DFT results

Within GGA-PBEsol, WMo7N12 (Cm) (compare: mixture) is found to have a band gap in PBEsol of 0.00 eV.
Within PBEsol, Si: silicon with 2 O and 1 Si added, structure 8aa3a1 is found to have an energy from the start of -0.43 eV.
orthorhombic hafnium diarsenide (210) (Pnma) was studied in RPBE, where its adsorption energy of S by RPBE equals -0.87 eV.
The (110) surface of Li2PtPb (F-43m) was studied in r2SCAN+rVV10, where its work function equals 3.9 eV.